When Mn4ZnGa3 (C2) is calculated with r²SCAN (remark: the magnetic order is undecided), the net magnetic moment is 0.0 μB per atom.